First-principles data

* freestanding (101)-oriented Hf$_{0.5}$Zr$_{0.5}$O$_2$ thin film 8 cation layers thick, cut from the ferroelectric orthorhombic Pca2_1 phase, polarization along c, alternating Hf and Zr planes, 1 Cl⁻ adsorbed on the positive surface and as many H⁺ on the negative surface per 37 Å² cell: one-shot HSE06 on r2SCAN+rVV10 orbitals and geometries (remark: not checked against measurements; the bare film is only metastable) energy of reaction of the pristine film with HCl, per charge pair formed on its faces (negative if exothermic) -3.297 eV
* a free-standing (112) film of 8 cation layers cut from tetragonal (P42/nmc) ZrO2, indexed on a 3.6 × 3.6 × 5.2 Å cell, with 1 × (O added as a peroxide) on each face per 37 Å² cell: LDA on r2SCAN+rVV10 geometries (remark: not checked against measurements; the bare film is only metastable) E$_{ads}$ per O bound as peroxide (vs. bare film + O$_2$, negative if favorable) -0.854 eV